compound & space group & method & theoretical E_g^dir [eV] & mass per unit volume [g cm⁻³] & formation energy with respect to competing phases [meV/atom] & expt. \\
\hline
Ta3N5 & Cmcm & HSE06+D3 & 2.50 & 10.19 & 28 & density 9.85 g/cm³ \\